Compound & Symmetry & Case & Method & Remark & Net spin moment of the cell [μB] & Largest spin moment on one atom [μB] \\
\hline
trigonal Ga$_{4}$TeSe$_{2}$S & P3m1 & substitutional P impurity at the Se site ($\mathrm{P_{Se}}$) (site 2 of 2), 12.5% P substitution & PBE+D3(BJ) & doubtful & 0.369 & 0.042 \\